Formula	Symmetry	Theory	Energy of formation [eV per atom]	experiment
Y$_2$FeAl$_4$Ge$_2$	I4/mmm	DFT (r2SCAN)	-0.6	-
ScZrGe$_4$	Amm2	DFT (r2SCAN)	-0.6	-
MgZrSb	P4/nmm	DFT (r2SCAN)	-0.6	-
LuHfF$_7$	P2$_1$	DFT (r2SCAN)	-4.2	-
C24H34O2S2	P-1	r²SCAN+rVV10	-0.2	-
BaHfZn$_4$	P6/mmm	DFT (r2SCAN)	-0.3	-
NiAsO$_2$	P1	r²SCAN+U	-0.9	-
Ba$_4$Pt$_3$	I-43d	DFT (r2SCAN)	-0.8	-
C$_{13}$H$_{17}$Cl$_2$N$_5$O$_2$Pt	P-1	r²SCAN+rVV10	-0.2	-
Mn$_2$FeIr	I-4m2	DFT (r2SCAN)	-0.3	-
Ag$_3$O$_2$(CO$_3$)$_2$	P2$_1$/c	DFT (r2SCAN)	-0.7	-
BiMgTaO$_5$	P2$_1$/c	DFT (r2SCAN)	-2.5	-
Ba2Pd6Bi	C2/m	DFT (r2SCAN)	-0.5	-
RbTl$_3$In$_2$Br$_6$	C2/m	r²SCAN+rVV10	-1.0	-
rubidium lead trichloride	R-3	r²SCAN+rVV10	-1.8	-
Mg$_6$InGa$_5$	Immm	DFT (r2SCAN)	-0.1	-
W$_4$Mn	I4/m	DFT (r2SCAN)	0.1	-
Ca$_3$MnO$_4$	Cmmm	r²SCAN+U	-2.9	-
aluminium telluride	R3	r²SCAN+rVV10	-0.5	Al2Te3 (phase not stated): formation enthalpy = -78 kcal/mol (298 K, combustion microbomb calorimetry)
K2ThTe3O12	Pnma	DFT (r2SCAN)	-1.8	-
K$_2$MnCl$_2$F$_4$	I4/mmm	r²SCAN+U	-2.5	-
Ca$_8$GaGe$_2$	C2/m	DFT (r2SCAN)	-0.4	-
PaHTeSe	R3m	r²SCAN+rVV10	-1.1	-
Ba$_3$YBi$_2$O$_9$	P-3m1	DFT (r2SCAN)	-2.4	-